Simulation summary

Calculations on an O atom (neighbours Ga at 1.91 Å (which has 4 O), Zn at 2.02 Å (4 O), Zn at 2.05 Å (4 O), In at 2.15 Å (5 O)) in a-In–Ga–Zn–O with cation ratio In:Ga:Zn = 2:2:1 (non-defective cell, melt-quench realization 8, spectrum broadened by 1 eV, photon energies calibrated using the experimental ZnO peak) with r2SCAN with a full core hole (remark: not checked against measurements; a learned potential made the glass) yield an O K-edge σ_abs at peak 1 of 4 of 1.17 Mb, an O K-edge absorption cross section at the 2nd of 4 peaks of 0.79 Mb, a photoabsorption cross-section σ at the 3rd of 4 O K-edge peaks of 0.61 Mb and a maximum cross-section of the 4th of 4 peaks in the O K-edge absorption spectrum of 0.40 Mb.
With PBE0-D3(BJ)/SMD//B3LYP-D4 with no outer waters, we obtain for the aqueous conversion of [Te(H3SiO4)(OH)3] (seesaw, singlet, ligand bound by 1 O, protonated at O ×3) to [TeO(H3SiO4)(OH)] (trigonal pyramidal, singlet, ligand bound by 1 O, protonated at O ×3) (balanced by liquid water; ligand, in any protonation state: silicate) (remark: not checked against measurements) a standard Gibbs free energy change at 25 °C of 4.9 kJ mol⁻¹.
With HSE06 hybrid DFT, we obtain for a complex of boron on a lattice site and aluminum on a lattice site in diamond (carbon) (charge +1, spin 1/2, about Cs symmetry, nucleus: Al with 3 C at 1.80 to 1.84 Å and 1 B at 1.92 Å, part of the defect, 1.84 Å from the atom with the most spin) (remark: probably depends on the cell's size; the isotropic part lacks core polarization) a smallest-magnitude principal component of A(²⁷Al) of -25.9 MHz, an intermediate-magnitude principal value of the ²⁷Al hyperfine tensor of -81.0 MHz and a principal ²⁷Al hyperfine coupling of largest magnitude of -84.6 MHz.
With rev-vdW-DF2, we obtain for Si-precovered Mo(321) (5.4 Si per nm²) with adsorbed MoO₂I₂ (supercell area of 1.11 nm²) (remark: this method missed its lab check on clean surfaces; it may split as it lands) an E_ads (negative if bound) of -4.49 eV.
Calculations on a Ge3≡Ge• dangling bond near the GeO₂/Ge(001) interface (0.9 Å into the Ge from interface 1, total charge 0, reaction: Ge-H + HCl → Ge-Cl + H2) with HSE06 hybrid DFT (remark: one path at one site in one model; not checked against measurements) yield an energy of the initial state with respect to a lone neutral passivated site and a free HCl molecule of 0.50 eV, an E_TS − [E(neutral passivated site) + E(HCl, gas)] of 2.22 eV, an energy of the final state with respect to the neutral passivated site alone and a free HCl molecule of 1.07 eV and a reaction energy from isolated reactants to isolated products of 0.31 eV.
Calculations on wurtzite Zn₀.₆₇Mg₀.₃₃O doped with La (8.33% of cation sites), charge-compensated by cation vacancies (4.17% of cation sites) (0 GPa, one Zn₂₆Mg₁₆La₄O₄₈ quasirandom supercell, lowest of the unconstrained ferroelectric switching paths found, 48 formula units) with r2SCAN+rVV10 yield a transition-state cell volume normalised by the number of cation sites of 24.59 Å^3, a c/a (TS) of 1.552 and a calculated bandgap energy (at the transition state) of 2.20 eV.
With RPBE//rev-vdW-DF2, we obtain for the reaction Co(acac)2(g) + 2 SiH2Cl2(g) → CoSi2(s) + 2 CH3CCH(g) + 2 HCHO(g) + 2 CO(g) + H2(g) + 4 HCl(g) (acac: acetylacetonate) (remark: this method missed its lab check, putting depositions too far uphill) a reaction energy (electronic) of 8.65 eV, a ΔG_rxn (200 °C, each gas at 1 bar) of 2.16 eV, a ΔG_rxn (300 °C, each gas at 1 bar) of 0.98 eV and a ΔG_rxn (400 °C, each gas at 1 bar) of -0.21 eV.
With r2SCAN on HSE06 geometries, we obtain for a complex of oxygen substituting for arsenic and a gallium-on-arsenic antisite defect in gallium(III) arsenide (GaAs) (charge 0, spin 1/2, about C1 symmetry, nucleus: As with 4 Ga at 2.44 to 2.60 Å, 3.8 Å from the atom with the most spin) (remark: the isotropic part lacks core polarization; in a test radical the isotropic part was over 25% off the all-electron value) a ⁷⁵As isotropic hyperfine coupling constant a_iso of 48.3 MHz and a ⁷⁵As anisotropic hyperfine constant b (A∥ = a + 2b) of 9.16 MHz.
With DFT (PBEsol), we obtain for Gd-substituted polar orthorhombic HfO₂ with Gd on 12.5% of cation sites and 3.12% of the O sites vacant to compensate it ((111)-oriented film at 0% epitaxial strain, biaxial, one Hf₂₈Gd₄O₆₂ special quasirandom structure, uniform switching through the t-phase) (remark: the same calculation in r2SCAN+rVV10 missed its lab check; the tetragonal structure is distorted; real films switch at far lower fields) an intrinsic coercive field for forward switching, from the steepest slope of the energy path of 14.1 MV/cm and an intrinsic coercive field from the maximum slope of the switching path, backward of 7.9 MV/cm.
With HSE06 on r2SCAN geometries, we obtain for an O atom (neighbours Zn at 1.87 Å (which has 4 O), Zn at 1.90 Å (4 O), Zn at 1.93 Å (4 O); 2.41 Å from the defect) at an O vacancy holding one H (charge +1; as H on metal; the missing O was bonded to 1 Ga and 3 Zn; nearest metals Zn at 1.7 Å, Zn at 2.1 Å, Ga at 2.7 Å, Zn at 2.7 Å and Ga at 3.5 Å) in a-In–Ga–Zn–O with cation ratio In:Ga:Zn = 1:3:6 (remark: such values missed their lab check; a learned potential made the glass) an electric quadrupole coupling constant C_Q of the O-17 nucleus of 2.74 MHz and an asymmetry parameter η of the electric field gradient tensor of 0.30.
Calculations on a complex of gallium substituting for aluminum and carbon substituting for aluminum in sapphire (aluminum oxide) (q = +2, point group C1) with HSE06 at r2SCAN's lattice yield a mean C–O distance (defect C to 3 O neighbours) of 1.291 Å.
Calculations on rhenium substituting for indium in monoclinic InAl₇N₈ in Cm (ordered alloy) with r2SCAN with HSE06 band edges (remark: spin-orbit coupling matters here, and is left out; less sure for a partly filled d or f shell; the host's gap may be too narrow) yield a (+2/+1) level relative to the valence band maximum of 2.48 eV, a (+2/+1) level's depth below the conduction band minimum of 2.05 eV, a (+1/0) level relative to the valence band maximum of 3.29 eV, a (+1/0) level's depth below the conduction band minimum of 1.24 eV, a (0/-1) level relative to the valence band maximum of 4.12 eV and a (0/-1) level's depth below the conduction band minimum of 0.41 eV.
Calculations on vacancy-mediated migration of indium in tetragonal iridium dioxide (IrO₂) in P4₂/mnm (replacing iridium, with an iridium-site vacancy as its partner) with r2SCAN meta-GGA yield a Bader charge of In in the lowest-energy configuration of 2.05 e, a m_In, lowest-energy state of 0 μB, a defect-induced volume change upon relaxation, lowest-energy state of 2.3 Å^3 and a minimum In-O distance in the ground state of 2.06 Å.
With r2SCAN meta-GGA, we obtain for a Ga atom (with a share of the trapped electrons; neighbours O at 1.84, 1.90 and 1.93 Å; nearest metal Ga at 2.62 Å; 1.62 Å from the defect) at an O vacancy with one H 2.3 Å away (charge -1; as H on metal; the missing O was bonded to 1 In and 3 Ga; the metals nearest to the vacant site are Ga at 1.6 Å, Ga at 1.7 Å, Ga at 2.3 Å, In at 2.7 Å and Ga at 3.3 Å) in non-crystalline In-Ga oxide of metal composition In:Ga = 1:2 (remark: not checked against measurements; a learned potential made the glass; metals trap two of the electrons, and in HSE06 such forms are almost never as stable as charge +1; without the cell's charged background, about 0.2 eV higher per unit of positive charge; with the core hole its sign may differ) a Ga 1s binding energy shift in the initial-state approximation, relative to the Ga mean in the pristine film of -0.07 eV and a ΔE_B(Ga 1s, initial state) with respect to the same site in the defect-free cell of 0.14 eV.
With HSE06 on r2SCAN geometries, we obtain for P-4m2 GaAlAs₂ doped with 1.4×10²¹ cm⁻³ Mg (12.5% of the Al sites) (atomically ordered alloy, neutral dopants on a regular lattice, r2SCAN cell of the dopant-free crystal, SOC off) (remark: this method missed its lab check) an optical band gap widening of the undoped host with the same number of holes in the rigid-band model of 0.389 eV, an optical effective mass m*_opt (undoped host, rigid bands, same hole concentration) of 0.494 mₑ and an unscreened plasma energy of the undoped host in the rigid-band approximation at the same hole concentration of 1.95 eV.
With r2SCAN meta-GGA, we obtain for an O atom (bonded to 1 In, 1 Ga and 1 Zn at 1.81 to 2.07 Å) in a-In–Ga–Zn–O with cation ratio In:Ga:Zn = 2:1:3 (quenched structure 7, no defects) (remark: such values missed their lab check; a learned potential made the glass) an electric quadrupole coupling constant C_Q of the O-17 nucleus of -3.93 MHz and an asymmetry parameter η of the electric field gradient tensor of 0.41.
Calculations on an In atom (bonded to 5 O; 3.95 Å from the defect) at an O vacancy holding one H (charge -1; as H on metal; the missing O was bonded to 1 In, 1 Ga and 2 Zn; nearest metals Zn at 1.3 Å, Ga at 1.9 Å, Zn at 1.9 Å, In at 2.6 Å and Ga at 3.2 Å) in amorphous InGaZnO4 (cooled at 3 K/ps) with LAK on r2SCAN geometries (remark: such values missed their lab check, which had only other elements; a learned potential made the glass; it may ionize in a larger cell; metals trap two of the electrons, and in HSE06 such forms are almost never as stable as charge +1; the sign means little, as η is near 1) yield a ¹¹⁵In quadrupolar coupling constant C_Q of 88 MHz.
Calculations on an In atom (with a share of the trapped electrons; neighbours O at 2.11, 2.17, 2.17 and 2.62 Å; nearest metal In at 2.78 Å; 3.29 Å from the defect) at interstitial H (charge -1; as a hydroxyl; nearest metals In at 2.7 Å, In at 2.7 Å, In at 2.9 Å, In at 3.3 Å and In at 3.3 Å) in non-crystalline In-Zn oxide of metal composition In:Zn = 5:1 with r2SCAN meta-GGA (remark: not checked against measurements; a learned potential made the glass; metals trap two of the electrons, and in HSE06 such forms are almost never as stable as charge +1; includes a lasting rearrangement of the glass; without the cell's charged background, about 0.2 eV higher per unit of positive charge; with the core hole its sign may differ) yield an In 1s binding energy shift in the initial-state approximation, relative to the In mean in the pristine film of 0.18 eV and a ΔE_B(In 1s, initial state) with respect to the same site in the defect-free cell of 0.50 eV.
With r2SCAN meta-GGA, we obtain for chlorine in an interstitial position in hexagonal tantalum diboride (TaB₂) in P6/mmm (ground-state configuration, Cl adjacent to 1 B) (remark: the real crystal is probably full of vacancies, unlike this ideal one; rough, from a coarse k-mesh) a trace of the relaxation volume tensor of 25.1 Å^3.
Calculations on one Cs adatom on free-standing monolayer h-BN with a Stone-Wales defect (adsorption geometry, approach from the underside) with r2SCAN+rVV10 (remark: the atom heals the defect) yield a Q_B(Cs) of 0.19 e, a site-projected moment of Cs (Hirshfeld scheme) of 0.73 μB, a N↑ − N↓ of 1 μB, a closest Cs–N distance of 3.69 Å and a closest Cs–B distance of 3.71 Å.
With HSE06 ΔSCF on r2SCAN+rVV10 geometries, we obtain for a C atom (bonded to 3 H and C; one of 2 alike) of intact adsorbed acetylacetone (enol) on pristine monoclinic HfO₂(1̄11) (adsorbate coverage of 0.76 per nm²) (remark: not checked against measurements; at best metastable, as a reacted form is lower) a C 1s core-level shift relative to C bonded to 3 H and C in gas-phase Hacac, averaged over 2 such atoms of -1.05 eV.
With LAK on r2SCAN geometries, we obtain for an O atom (bonded to 3 In and 1 Ga; 2.84 Å from the defect) at an O vacancy holding two H (charge +2; as one H on metal and a hydroxyl; the missing O was bonded to 3 In and 1 Ga; nearest metals In at 2.1 Å, In at 2.2 Å, Ga at 2.4 Å, In at 2.4 Å and Ga at 3.7 Å) in amorphous In-Ga-Zn oxide (In:Ga:Zn = 3:2:1) (remark: such values missed their lab check; a learned potential made the glass) an electric quadrupole coupling constant C_Q of the O-17 nucleus of -1.53 MHz.
With rev-vdW-DF2, we obtain for CO adsorbed on Al/Cu-terminated θ-CuAl2(101) (remark: this method missed its lab check) an E_ads (negative if bound) of -0.70 eV and a formation energy w.r.t. CH₄(g) + H₂O(g) + H₂(g) of 2.05 eV.
With r2SCAN meta-GGA, we obtain for an O atom (bonded to 1 In and 3 Zn; 3.04 Å from the defect) at an O vacancy (charge +2; the missing O was bonded to 4 Zn; nearest metals Zn at 2.5 Å, Zn at 2.6 Å, Zn at 2.6 Å, Zn at 2.9 Å and Zn at 3.0 Å) in a-In–Ga–Zn–O with cation ratio In:Ga:Zn = 5:1:6 (remark: such values missed their lab check; a learned potential made the glass) an electric quadrupole coupling constant C_Q of the O-17 nucleus of -2.12 MHz and an asymmetry parameter η of the electric field gradient tensor of 0.80.
With r2SCAN+rVV10, we obtain for antipolar orthorhombic (Pbca) Hf0.5Zr0.5O2 with Gd on 12.5% of the cation sites and F on 6.25% of the anion sites (stress-free, one quasi-random Hf14Zr14Gd4O60F4 cell) (remark: not checked against measurements) a minimum pseudocubic lattice parameter of 5.072 Å, a length of the middle pseudocubic axis of 5.130 Å and a length of the longest pseudocubic cell edge of 5.277 Å.
With HSE06 hybrid DFT, we obtain for a complex of carbon substituting for silicon and carbon substituting for nitrogen in beta-silicon nitride in P6₃/m (lowest formation energy configuration for each q) (remark: not checked against measurements) a relaxation volume of the defect with charge 0 of -7.5 Å^3.
Calculations on the elementary step Ir(hfac)(CO)₂* → Ir(hfac)(CO)* + CO* on B-precovered Ir(211) (2.2 B/nm²) (1.82 nm² cell, hfac: hexafluoroacetylacetonate) with RPBE//rev-vdW-DF2 (remark: it binds differently on the clean surface) yield a coverage-induced shift of the transition-state energy from its clean-surface value, both relative to the gas phase of 0.43 eV.
Calculations on an O atom (bonded to 2 Ga and 1 Zn; 3.46 Å from the defect) at interstitial H (charge -1; as H on metal; nearest metals Ga at 1.5 Å, Zn at 2.1 Å, Ga at 2.7 Å, Zn at 2.9 Å and Ga at 3.1 Å) in non-crystalline Ga-Zn oxide of metal composition Ga:Zn = 1:1 with r2SCAN meta-GGA (remark: not checked against measurements; a learned potential made the glass; usually not the lowest form at this charge; includes a lasting rearrangement of the glass; without the cell's charged background, about 0.2 eV higher per unit of positive charge; with the core hole its sign may differ) yield an O 1s binding energy shift in the initial-state approximation, relative to the O mean in the pristine film of 0.06 eV and a ΔE_B(O 1s, initial state) with respect to the same site in the defect-free cell of 0.01 eV.
Calculations on potassium substituting for aluminum in aluminum nitride (AlN) (charge +1, spin 3/2, about C3v symmetry, nucleus: N with 4 Al at 1.90 to 1.97 Å and 1 K at 2.92 Å, 3.19 Å from the atom with the most spin) with DD-PBE0 on HSE06 geometries (remark: a state with opposed spins is lower; the ground state is unsure) yield an isotropic ¹⁴N hfcc of 0.79 MHz, a ¹⁴N anisotropic hyperfine constant b (A∥ = a + 2b) of 0.15 MHz, a ¹⁴N nuclear quadrupole coupling constant of 0.24 MHz and a spin density integrated over the atom's Voronoi cell of 0.022 electrons.
Calculations on Sc/Mo co-substituted Pca2₁ Hf₀.₅Zr₀.₅O₂ (Sc on 12.5% of cation sites, Mo on 6.25% of cation sites) (zero external stress, random alloy modelled by one Hf₁₃Zr₁₃Sc₄Mo₂O₆₄ SQS) with HSE06 hybrid DFT (remark: not checked against measurements) yield a calculated bandgap energy (counting any defect levels) of 3.31 eV.
With DFT (PBEsol), we obtain for the band of the symmetric N-C stretch of CH3 bonded to N (the higher in wavenumber of 2 such; 3 modes per cell) at the reacting site after the step Hf(NMe2)4 → Hf(NMe2)3* + NMe2* on p(2×2) buckled-dimer reconstruction of clean Ge(100) (1.3 nm² surface cell) (remark: another conformer than in r2SCAN+rVV10; the product may have lower forms) a harmonic band position averaged over modes with intensities as weights of 946 cm^-1.
With HSE06 on r2SCAN geometries, we obtain for an O atom (bonded to 3 Ga and 1 Zn; to 3 Ga without the defect; 2.32 Å from the defect) at an O vacancy (charge +2; the missing O was bonded to 2 Ga and 1 Zn; nearest metals Ga at 1.8 Å, Zn at 2.4 Å, Ga at 2.5 Å, Ga at 3.2 Å and Ga at 3.5 Å) in non-crystalline Ga-Zn oxide of metal composition Ga:Zn = 5:1 (remark: such values missed their lab check; a learned potential made the glass) an electric quadrupole coupling constant C_Q of the O-17 nucleus of 3.75 MHz.